Simulation summary

When O trapped at a vacancy in Au in Fm-3m (O next to 3 Au) is calculated with r²SCAN, the minimum O-Au distance is 2.17 Å and the O–vacancy distance (vacancy on the nearest ideal Au site) is 1.27 Å.